Simulation summary

## Σ83 (735)[11-2] symmetric tilt grain boundary in rock-salt TiN
r²SCAN results
remark: not checked against measurements
work of separation: 3.09 J/m²

## L1_2 Al3Sc(111)/S/L1_2 Al3Sc(111) junction with 8.1 S atoms/nm², bottom-to-top order, close-packed directions parallel, both leads aligned
PBEsol results
remark: the same calculation in r2SCAN missed its lab check; an idealized interface
work of separation (at the weakest cut): 0.66 J/m²

## Σ19 [1-10] symmetric tilt grain boundary with (116) boundary planes in IrAl (CsCl structure)
RPBE results
remark: not checked against measurements
work of separation: 3.49 J/m²

## contact between two (0001) faces of VSi2 in the C40 structure with 2.8 oxygen atoms per square nanometer in between, stack given from the bottom upwards, close-packed rows aligned
RPBE results
remark: the same calculation in r2SCAN missed its lab check; an idealized interface
work of separation (at the weakest cut): 2.40 J/m²